First-principles data

(100)-oriented NbWB surface (space group Cmcm, no. 63), 6.5-Å-thick slab by DFT (PBEsol) -> work function 4.27 eV
Nb$_2$Mo (space group I4/mmm, no. 139) by r2SCAN meta-GGA -> energy of formation -0.10 eV per atom
AuSb$_4$Te$_7$ (space group P-3m1, no. 164), point defect Bi$_\text{Sb}$ (site 2 of 2), 1 of 12 replaced by r2SCAN+D3(BJ) -> density of states within about 0.4 eV of the Fermi level 0.303 states/eV per atom
ZrCr2Al4 (space group I4/mmm), (101) surface, 7.9 Å film by DFT-LDA (remark: doubtful: it includes the strain energy of another functional's geometry) -> surface energy 1.89 J/m²
Hf3Co2Ga4 (space group P-6) by DFT (PBEsol) -> bulk modulus 153 GPa
(0001)-oriented SiGe surface (space group P-6m2, no. 187), H-passivated thin film, t = 6.4 Å by r2SCAN meta-GGA -> calculated smallest direct gap 1.544 eV
ThRuSi$_3$ (space group I4mm, no. 107), neutral point defect V$_\text{Si}$ (5-fold site), supercell size: 25 atoms, reference: pure elements by r2SCAN+SOC (remark: doubtful: it includes the strain energy of another functional's geometry) -> defect formation energy 1.74 eV
(110)-oriented HfZrTi$_2$N$_4$ surface (space group P4mm, no. 99), 6.6-Å-thick slab by MS-B86bl (remark: doubtful: it includes the strain energy of another functional's geometry) -> surface energy 1.21 J/m²
Cr$_4$GeSe$_8$ (space group F-43m, no. 216), neutral point defect Se$_\text{i}$, supercell of 26 atoms by HSE06 hybrid DFT -> density of states within about 0.4 eV of the Fermi level 0.109 states/eV per atom, spin polarisation near the Fermi level 23.75 %, net spin moment of the cell 22.22 μB, largest spin moment on one atom 3.121 μB
Hf3Si2 (space group P4/mbm), Mo substituting for Si, 1 in 12 by HSE06 hybrid DFT -> substitution energy 3.64 eV
HfZrBi (space group I4mm), (100) surface, 11.2 Å film by r2SCAN+SOC -> density of states within about 0.2 eV of the Fermi level 0.900 states/eV per atom
(11-20)-oriented NiAs-type magnesium telluride surface (space group P6$_3$/mmc, no. 194), 6.3-Å-thick slab by HSE06 hybrid DFT -> calculated band gap 1.67 eV [experiment: bulk MgTe (zincblende, F-43m): band gap 3.4 eV (direct, low temperature)]
RhGaSe$_3$, neutral point defect V$_\text{Rh}$ in a sheet, supercell of 20 atoms by HSE06 hybrid DFT (remark: doubtful: the run may have ended in a false, metastable or unconverged electronic or spin state) -> electron affinity 5.60 eV
(11-20)-oriented SrIn$_2$P$_2$ surface (space group R-3m, no. 166), 8.2-Å-thick slab by WC (remark: doubtful: it includes the strain energy of another functional's geometry) -> surface energy 0.80 J/m²
Ta$_4$CrMn (space group Amm2, no. 38) by mBEEF (remark: doubtful: it includes the strain energy of another functional's geometry) -> energy of formation 0.06 eV per atom
InSb$_3$Se$_6$ (space group P2$_1$/m, no. 11) by MACE-MPA-0 (machine-learned potential) -> bulk modulus 13 GPa
WTi$_2$C$_2$Si (space group P3m1, no. 156), neutral point defect Si$_\text{W}$ (3-fold site), supercell of 48 atoms by HSE06 hybrid DFT -> density of states within about 0.4 eV of the Fermi level 0.280 states/eV per atom
ScPd$_9$Ag$_2$ (space group P4/mmm, no. 123), point defect Cu$_\text{Ag}$, 1 of 8 replaced by DFT (PBEsol) -> density of states within about 0.4 eV of the Fermi level 0.862 states/eV per atom
CdSn$_4$Se$_5$, (001)-oriented film, slab thickness ca. 15 Å, Miller indices {100} in the underlying cubic lattice, Te substitution at the outermost Se positions by DFT (PBEsol) (remark: doubtful) -> work function 4.14 eV
Zr$_3$VS$_8$ (space group R-3m, no. 166), atomically thin sheet, 1-layer by PBEsol+SOC -> density of states within about 0.2 eV of the Fermi level 0.397 states/eV per atom, largest spin moment on one atom 1.010 μB, largest orbital moment on one atom, in size 0.027 μB
TbB12 (space group Fm-3m), (001) surface, 7.4 Å film by HSE06 hybrid DFT -> calculated band gap 0.00 eV [experiment: bulk TbB12 (UB12 type, Fm-3m): band gap 0 eV (metallic, no gap)]
(11-20)-oriented Ti$_3$AsSe$_3$ surface (space group P6$_3$/m, no. 176), 9.8-Å-thick slab by r2SCAN meta-GGA -> surface energy 0.98 J/m²
cupric molybdate-III (space group P-1, no. 2), point defect Co$_\text{Mo}$, 1 of 4 replaced by r2SCAN meta-GGA (remark: not the ground state) -> lattice constant a 4.595 Å, lattice constant b 4.833 Å, lattice constant c 5.720 Å, mean distance from the doped site to its 6 nearest neighbours 1.868 Å, change in volume per atom -5.550 %
Nb$_2$WSiGe (space group Pmc2$_1$, no. 26) by DFT (PBEsol) -> bulk modulus 217 GPa
Ga2B3P5 (space group Cm) by r2SCAN meta-GGA -> hole mass (harmonic mean over directions) 0.278 m_e, median energy of the optical transitions 5.492 eV
NbPdSi (space group Pnma), (010) surface, 5.6 Å film by rMS-RPBEl -> work function 4.27 eV
BaSrLaFeO$_6$ (space group F-43m, no. 216) by r2SCAN meta-GGA (remark: not the ground state) -> net moment 0.30 μB per atom
SnSe (stannous selenide) (space group P2$_1$/m, no. 11), atomically thin sheet, thickness of 2 layers by r2SCAN meta-GGA (remark: doubtful: the cells may differ in a second way, such as a distortion that only some of them made, so their differences needn't come from the stated change) -> mean electron mass 0.18 electron masses
Hf$_2$Ti$_7$MnNb$_2$N$_{12}$ (space group Cm, no. 8), small pair separation by DFT (PBEsol) -> density of states within about 0.4 eV of the Fermi level 0.446 states/eV per atom, spin polarisation near the Fermi level 7.81 %, net spin moment of the cell 7.376 μB, largest spin moment on one atom 3.250 μB
Be2Zn3SSe4 (space group Cm), (010) surface, 7.6 Å film by HSE06 hybrid DFT -> ionization potential 6.48 eV
Cu2ZrS3, Se substituting for S (next to 2 Cu and 2 Zr) in a sheet, 1 in 18 by DFT (PBEsol) -> electron affinity 4.73 eV
vacancy-ordered double perovskite cesium hexachlorotellurate(IV) (space group Fm-3m, no. 225), (111) face, 12.0-Å-thick slab by DFT (PBEsol) -> calculated smallest direct gap 2.777 eV